First-principles data

PBEsol with a finer k-mesh on r²SCAN+rVV10 geometries gives a ferroelectric Pca2_1 HfO2(111) film sandwiched between Ru(0001) electrodes under short-circuit conditions (6 cation planes thick, hcp Ru strained to fit the film, abrupt single-domain model, polarization counted from cubic fluorite, with 1/2 O added and 1/2 H added for each outermost cation at its top interface, polarized toward the top interface) (remark: not checked against measurements; includes any change in the interface's reconstruction) a reaction energy for hydroxylating the stoichiometric interface from O2 and H2 at 0 K, uncorrected of -3.09 eV per OH added.